Calculated properties

interstitial O in amorphous In-Ga-O with an In/Ga atomic ratio of 1/5, at a site where it relaxes in charge state 0 to a peroxide ion, with O–Ga bonds of 1.97 and 2.01 Å on one O and 1.92 and 2.02 Å on the other
functional: DFT-HSE06
remark: a learned potential made the glass; not checked against measurements, and a related check on crystals missed; the RPA puts such levels lower in energy; one site in one model
E$_{CBM}$ - E(0/-2): 1.28 eV

fluorite CoSi$_2$ Σ11 (113)[1-10] symmetric tilt boundary with Mo replacing Co, 2.13 solute atoms/nm²
functional: PBEsol + Landauer transport
remark: the same calculation in r2SCAN missed its lab check on pure metals' clean boundaries; may not be converged
impurity-induced excess boundary resistance (resistance × area): -0.1 fΩ m²
areal resistance: 1.78 fΩ m²
average probability of electron reflection: 59.0 %
Landauer–Büttiker conductance per unit area: 0.3320 ×10¹⁵ S/m²

MoSi$_2$ in I4/mmm, Ni_Mo at the (110) stacking fault, fault vector 1/4[1-11]
functional: DFT-r2SCAN
QTAIM charge of Ni in the site adjacent to the fault plane: -0.21 e
d$_{min}$(Ni–X) at the site nearest the fault plane, X = any neighboring atom: 2.388 angstrom
net atomic charge of Ni from Bader analysis, far from the fault: -0.16 e
nearest-neighbor distance of Ni far from the fault: 2.571 angstrom
ΔV$_{rel}$ at a site remote from the fault plane: -2.6 Å3

β-Si3N4(0001) with 6.0 NH2 and 6.0 NH per nm², reaction N-H* + W(NtBu)2(NMe2)2 → N-W(NtBu)2(NMe2)* + HNMe2 (first ligand exchange), 1.50 nm² cell
functional: rev-vdW-DF2//r²SCAN+rVV10
remark: not checked against measurements
adsorption energy prior to reaction, negative for binding: -0.68 eV
reaction energy ΔE, separated reactants → separated products: -0.46 eV
energy of the separated products relative to the separated reactants, at the best site found: -0.55 eV
E(adsorbed products) − E(separated reactants), before desorption: -0.34 eV
desorption energy of the gas-phase product: -0.12 eV

GaN (wurtzite), Dy content 25% of cation sites, zero pressure, one Ga$_{36}$Dy$_{12}$N$_{48}$ SQS
functional: DFT-r2SCAN
remark: not checked against measurements
a-axis lattice constant: 3.347 angstrom
cell length c: 5.296 angstrom

rock-salt phase of Al$_{0.67}$Sc$_{0.33}$N containing 18.8 at.% Mg (cation basis) with a compensating N-site vacancy fraction of 6.25%, zero pressure, one Al$_{23}$Sc$_{16}$Mg$_9$N$_{45}$ SQS
functional: HSE06 on r²SCAN+rVV10 geometries
remark: the same calculation in r2SCAN+rVV10 missed its lab check
energy relative to the wurtzite phase: -41.9 meV per formula unit

ZnInGaO4 in R3m, Si on Zn's site
functional: DD-RSH-CAM
remark: a further charge may be stable
maximum stable charge state: 2 e
lower end of the stable charge-state range: 0.00 e

an isolated pair of neutral Y and Cs atoms, lowest electronic state found, relative to the separate atoms
functional: scalar-relativistic CCSD(T)
remark: not checked against measurements
V(r = 0.35 Å): 8321.8 eV
V(r = 0.4 Å): 5707.4 eV
V(r = 0.45 Å): 4094.1 eV
V(r = 0.5 Å): 3048.1 eV
V(r = 0.6 Å): 1770.7 eV
V(r = 0.7 Å): 1044.1 eV

Si(100)-(2×1) with one H on each dimer atom and adsorbed SiCl$_2$, molecular adsorbate, areal density 0.85 nm⁻²
functional: HSE06-D3//r²SCAN+rVV10
remark: not checked against measurements; at best metastable, as a reacted form is lower in r2SCAN+rVV10
adsorption energy E$_{ads}$ (negative = exothermic): -0.94 eV

gas-phase dissociative ionization e⁻ + TaEt → Ta + C2H5⁺ + 2 e⁻
functional: r²SCAN-D4//ωB97X-D3(BJ)
remark: not checked against measurements; an atom's spin-orbit lowering may be too small
0 K thermochemical threshold energy: 10.60 eV

electron-impact dissociative attachment of WHF$_2$ gas forming WF$_2$ and H⁻
functional: r²SCAN-D4//ωB97X-D3(BJ)
remark: not checked against measurements; a ground state's spin is unsure
0 K thermochemical threshold energy: 2.25 eV

Si–O scission (cluster: Si(CH$_3$)(OH)$_2$-OH, model for: low-k SiCOH, etchant: aq. F⁻), plus 3 explicit H2O, etchant conc. 1 M, proceeding associatively
functional: ωB97M-V/C-PCM//B3LYP-D4
remark: this method missed its lab check
maximum Gibbs energy rise from the reactants or any minimum to a later transition state at 25 °C: 75.1 kJ mol⁻¹
base-10 logarithm of the per-bond Eyring rate in s⁻¹ at 25 °C and an etchant concentration of 1 mol L⁻¹: -0.4